r²SCAN+rVV10 with HSE06 band edges predicts that a sulfur vacancy in La3 S6 Sb1 (Cmc2_1, #36) (8b site (0.16, 0.24, 0.78), under growth conditions most favorable to the defect) (remark: further charges may be stable) has a formation energy with Fermi level in mid gap of 1.73 eV. r²SCAN with HSE06 band edges predicts that Cl on O's site in ZnRh2O4 (Fd-3m) (in the growth that favours it most) has a formation energy with Fermi level in mid gap of 2.13 eV.